{"compound": "Al₂Sr₃O₆", "space_group": "P2₁/c, no. 14", "method": "diffusion Monte Carlo on cohesion (with LDA's fixed nodes, against r2SCAN)", "DMC correction to the cohesive energy [eV/atom]": -0.10}
{"compound": "K₂Te₃", "space_group": "Pnma, no. 62", "method": "diffusion Monte Carlo on cohesion (with LDA's fixed nodes, against r2SCAN+rVV10)", "DMC correction to the cohesive energy [eV/atom]": -0.08}
{"compound": "two-layer pseudowollastonite (CaSiO₃)", "space_group": "C2/c, no. 15", "method": "diffusion Monte Carlo on cohesion (with LDA's fixed nodes, against r2SCAN)", "DMC correction to the cohesive energy [eV/atom]": -0.07}
{"compound": "B₄C", "space_group": "Cm, no. 8", "method": "diffusion Monte Carlo on cohesion (with LDA's fixed nodes, against r2SCAN)", "DMC correction to the cohesive energy [eV/atom]": -0.11}
{"compound": "cubic K₂SiH₆", "method": "diffusion Monte Carlo on cohesion (with LDA's fixed nodes, against r2SCAN)", "DMC correction to the cohesive energy [eV/atom]": 0.05}
{"compound": "Ba₅OS₄", "space_group": "R-3m, no. 166", "method": "diffusion Monte Carlo on cohesion (with LDA's fixed nodes, against r2SCAN)", "DMC correction to the cohesive energy [eV/atom]": 0.02}
{"compound": "MgCaSrP₂", "space_group": "Cmc2₁, no. 36", "method": "diffusion Monte Carlo on cohesion (with LDA's fixed nodes, against r2SCAN)", "DMC correction to the cohesive energy [eV/atom]": -0.16}
{"compound": "Cs2K(CO3)F", "space_group": "C2", "method": "diffusion Monte Carlo on cohesion (with LDA's fixed nodes, against r2SCAN)", "DMC correction to the cohesive energy [eV/atom]": 0.02}
{"compound": "AlSrBaSbO₆", "space_group": "F-43m, no. 216", "method": "diffusion Monte Carlo on cohesion (with LDA's fixed nodes, against r2SCAN)", "DMC correction to the cohesive energy [eV/atom]": -0.07}
{"compound": "Na2H4Te2O7", "space_group": "P-1", "method": "diffusion Monte Carlo on cohesion (with LDA's fixed nodes, against r2SCAN+rVV10)", "DMC correction to the cohesive energy [eV/atom]": -0.14}
{"compound": "SrTeO₃", "space_group": "P2₁/m, no. 11", "method": "diffusion Monte Carlo on cohesion (with LDA's fixed nodes, against r2SCAN)", "DMC correction to the cohesive energy [eV/atom]": -0.14}
{"compound": "K2SrBe2F8", "space_group": "R-3m", "method": "diffusion Monte Carlo on cohesion (with LDA's fixed nodes, against r2SCAN)", "DMC correction to the cohesive energy [eV/atom]": -0.01}
{"compound": "BeSr₂N₂", "space_group": "I4/mmm, no. 139", "method": "diffusion Monte Carlo on cohesion (with LDA's fixed nodes, against r2SCAN)", "DMC correction to the cohesive energy [eV/atom]": -0.18}
{"compound": "beta-Si₃N₄", "method": "diffusion Monte Carlo on cohesion (with LDA's fixed nodes, against r2SCAN)", "DMC correction to the cohesive energy [eV/atom]": 0.08}
{"compound": "CaZn2P2", "space_group": "P-3m1", "method": "diffusion Monte Carlo on cohesion (with LDA's fixed nodes, against r2SCAN)", "DMC correction to the cohesive energy [eV/atom]": -0.29}
{"compound": "Li2S", "space_group": "P63/mmc", "method": "diffusion Monte Carlo on cohesion (with LDA's fixed nodes, against r2SCAN)", "DMC correction to the cohesive energy [eV/atom]": 0.05}
{"compound": "chalcopyrite-type LiPN₂", "method": "diffusion Monte Carlo on cohesion (with LDA's fixed nodes, against r2SCAN+rVV10)", "DMC correction to the cohesive energy [eV/atom]": -0.08}
{"compound": "SbPS₄", "space_group": "P-1, no. 2", "method": "diffusion Monte Carlo on cohesion (with LDA's fixed nodes, against r2SCAN+rVV10)", "DMC correction to the cohesive energy [eV/atom]": -0.20}
{"compound": "Sr₆P₃N", "space_group": "Ia-3, no. 206", "method": "diffusion Monte Carlo on cohesion (with LDA's fixed nodes, against r2SCAN)", "DMC correction to the cohesive energy [eV/atom]": -0.16}
{"compound": "CaY2BeO5", "space_group": "Pnma", "method": "diffusion Monte Carlo on cohesion (with LDA's fixed nodes, against r2SCAN)", "DMC correction to the cohesive energy [eV/atom]": -0.04}
{"compound": "spinel MgY₂Se₄", "method": "diffusion Monte Carlo on cohesion (with LDA's fixed nodes, against r2SCAN)", "DMC correction to the cohesive energy [eV/atom]": 0.09}
{"compound": "AlSiCN", "space_group": "Pmm2, no. 25", "method": "diffusion Monte Carlo on cohesion (with LDA's fixed nodes, against r2SCAN+rVV10)", "DMC correction to the cohesive energy [eV/atom]": -0.13}
{"compound": "MgN₂H₆Cl₂", "space_group": "Imma, no. 74", "method": "diffusion Monte Carlo on cohesion (with LDA's fixed nodes, against r2SCAN+rVV10)", "DMC correction to the cohesive energy [eV/atom]": -0.03}
{"compound": "Ba₅Sb₄", "space_group": "Cmce, no. 64", "method": "diffusion Monte Carlo on cohesion (with LDA's fixed nodes, against r2SCAN)", "DMC correction to the cohesive energy [eV/atom]": -0.13}